First-principles data

crystal & space group & case & functional & surface energy σ [J m⁻²] \\
\hline
BK3P2(11-1) slab & C2/c, #15 & - & r2SCAN+rVV10 & 0.32 \\
K2Ca(SeO3)2 & R-3m & (01-15) surface & r2SCAN+rVV10 & 0.43 \\
MoNbTa(113) slab & Fmm2, #42 & - & r²SCAN & 2.64 \\
InN & F-43m & (110) surface & r²SCAN & 1.53 \\